DFT results

Q: What does PET-OMat-S (machine-learned potential) give for Pd<sub>2</sub>Au<sub>8</sub>InSn (P-1, No. 2)?
A: The mean atomic volume is 18.2 Å³/atom.

Q: What does r2SCAN give for TaV<sub>4</sub>Si (Cmmm, No. 65)?
A: The ΔH<sub>f</sub> is -0.19 eV atom⁻¹.

Task: estimate the SevenNet-0 (machine-learned potential) result for H substituting for O in CuBiO2 (Immm) (1 in 16).
Answer: ΔE<sub>sub</sub> 2.75 eV

Task: estimate the MS-PBEl result for LaZnSn (P6<sub>3</sub>/mmc, No. 194).
Answer: density of electronic states g(E) within roughly 0.4 eV on either side of the Fermi level 0.256 states/eV per atom

Task: estimate the r2SCAN+rVV10 result for the (100) surface plane of CaFeO<sub>3</sub> (Pnma, No. 62) (5.3-Å-thick slab).
Answer: conduction band minimum below the vacuum level 5.35 eV

Q: What does revTPSS give for MgBeHg<sub>6</sub>S<sub>8</sub> (F-43m, No. 216)?
A: The hole conductivity effective mass (directional harmonic mean) is 0.239 m0.

Task: estimate the PBEsol result for a neutral Ba vacancy in BaLaAuTe3 (P21/m) (24-atom cell).
Answer: mean radial displacement of the defect's first coordination shell (positive outward) 0.003 angstrom and largest displacement magnitude among host-lattice atoms 0.102 angstrom

Q: What does PBEsol give for the (11-20) surface of RhNiSi4 (R-3m) (3.9 Å film)?
A: The density of electronic states g(E) within roughly 0.2 eV on either side of the Fermi level is 0.460 states/eV per atom.

Q: What does HSE12+SOC give for the (010) surface plane of CaWO<sub>4</sub> (P2/c, No. 13) (11.5-Å-thick slab)?
A: The theoretical E<sub>g</sub> (direct) is 5.841 eV.

Q: What does PBEsol give for Sb-site Te (TeSb) (site 2 of 2) in Zn<sub>3</sub>Sb<sub>2</sub> (P-1, No. 2) (substitution level 1/12)?
A: The density of electronic states g(E) within roughly 0.4 eV on either side of the Fermi level is 0.166 states/eV per atom.

Task: estimate the HSE06 result for a neutral missing Se atom (VSe) (site 1 of 7) in ordered Pb<sub>3</sub>SnSe<sub>3.5</sub>Te<sub>0.5</sub> (Pm, No. 6) (32-atom simulation cell, with respect to the elemental phases) (remark: doubtful: it includes the strain energy of another functional's geometry).
Answer: formation enthalpy 2.47 eV

Task: estimate the r2SCAN result for the (110) surface plane of Ag<sub>7</sub>Cu<sub>3</sub> (P4/mmm, No. 123) (8.1-Å-thick slab).
Answer: average distance from each atom to its closest neighbor 2.679 angstrom, height difference between the highest and lowest nuclei in the film 6.185 angstrom and shortest interatomic contact 2.404 angstrom

Q: What does r2SCAN-L give for ordered InTe<sub>0.75</sub>S<sub>0.25</sub> (Fmm2, No. 42) (remark: doubtful: the gap is so narrow that the bands may be inverted)?
A: The electron effective mass m* is 0.57 m0.

Q: What does rev-vdW-DF2 give for S-site As (AsS) (site 5 of 8) in TiSnPt<sub>2</sub>S<sub>8</sub> (P3m1, No. 156) (substitution level 1/32)?
A: The theoretical E<sub>LUMO</sub> − E<sub>HOMO</sub> is 0.000 eV.

Q: What does TPSS give for an atomically thin sheet of ordered Sb<sub>2</sub>S<sub>1.5</sub>Te<sub>1.5</sub> (P2/m, No. 10) (1-layer-thick film)?
A: The IP is 4.96 eV.

Task: estimate the HSE06 result for the (010) surface plane of Au<sub>9</sub>Sn (C2/m, No. 12) (6.2-Å-thick slab).
Answer: WF 4.83 eV

Task: estimate the r2SCAN+D3(BJ) result for AuSb2F12 (P-1).
Answer: density of electronic states g(E) within roughly 0.4 eV on either side of the Fermi level 0.182 states/eV per atom

Q: What does PBEsol give for a neutral Hg antisite on the Cd site (HgCd) (site 1 of 2) in Cd<sub>2</sub>HgZn<sub>3</sub>Se<sub>6</sub> (Cm, No. 8) (36-atom simulation cell, with respect to the elemental phases)?
A: The formation enthalpy is 0.75 eV.

Task: estimate the PBEsol result for a neutral Ga antisite on the La site (GaLa) in LaCu<sub>2</sub>GaGe (I4mm, No. 107) (25-atom simulation cell, with respect to the elemental phases).
Answer: formation enthalpy 3.79 eV

Task: estimate the optB86b-vdW result for the (001) surface of PdAu2Al6 (Immm) (6.3 Å film).
Answer: theoretical electronic band gap 0.00 eV

Q: What does MS-PBEl give for K<sub>2</sub>MnReF<sub>12</sub> (R-3m, No. 166) (remark: doubtful: it includes the strain energy of another functional's geometry)?
A: The E<sub>mix</sub> (ref. KReF<sub>6</sub> and KMnF<sub>6</sub>, both R-3m) is -91.33 meV atom⁻¹.

Q: What does PBEsol give for the (100) surface plane of Cu<sub>2</sub>SiTe<sub>3</sub> (Imm2, No. 44) (8.4-Å-thick slab)?
A: The WF is 4.82 eV.

Q: What does r2SCAN give for Sn-site In (InSn) in RuSn<sub>2</sub> (I4/mcm, No. 140) (substitution level 1/16)?
A: The ΔE<sub>sub</sub> is 0.08 eV.

Task: estimate the PBEsol result for the (110) surface plane of Gd<sub>3</sub>CuO<sub>6</sub> (P-1, No. 2) (11.8-Å-thick slab).
Answer: IP 5.48 eV

Q: What does PBEsol give for a neutral missing Ag atom (VAg) in CaLaAgSe<sub>3</sub> (P2<sub>1</sub>/m, No. 11) (supercell size: 24 atoms)?
A: The theoretical largest E<sub>g</sub> near the Fermi energy is 0.842 eV and the theoretical E<sub>LUMO</sub> − E<sub>HOMO</sub> is 0.000 eV.

Task: estimate the r2SCAN+rVV10 result for the (110) surface plane of K<sub>3</sub>CrH<sub>6</sub> (Fm-3m, No. 225) (8.9-Å-thick slab).
Answer: maximum site-projected spin moment 2.343 μB

Q: What does GAM give for the (010) surface plane of ordered Ga<sub>1.5</sub>Al<sub>0.5</sub>Se<sub>0.5</sub>Te<sub>2.5</sub> (Cm, No. 8) (6.2-Å-thick slab)?
A: The conduction band minimum below the vacuum level is 3.78 eV.

Q: What does PET-OMat-S (machine-learned potential) give for Mn<sub>2</sub>Zr<sub>3</sub>S<sub>8</sub> (C2/m, No. 12)?
A: The ΔH<sub>f</sub> is -1.23 eV atom⁻¹.

Task: estimate the PET-MAD-S 1.6 (machine-learned potential) result for VPd3Cu2 (P4/mmm).
Answer: compression modulus 153 GPa

Q: What does PBEsol give for P substituting for S in tolovkite (IrSbS) (P213) (1 in 8)?
A: The ΔE<sub>sub</sub> is 0.63 eV.

Task: estimate the MACE-MPA-0 (machine-learned potential) result for ZrW<sub>2</sub>Mo<sub>3</sub>N<sub>6</sub> (P312, No. 149).
Answer: isotropic shear modulus μ (Hill approximation) 169.8 GPa, aggregate Young's modulus Y (VRH) 442.0 GPa, C<sub>11</sub> 547.5 GPa, C<sub>12</sub> 265.1 GPa, C<sub>13</sub> 236.8 GPa and C<sub>33</sub> 806.4 GPa

Q: What does PBEsol give for Ti-site Cr (CrTi) (next to 10 Pd and 4 Ti) in Ti<sub>3</sub>Pd<sub>5</sub> (P4/mmm, No. 123) (substitution level 1/12)?
A: The ΔE<sub>sub</sub> is 1.92 eV.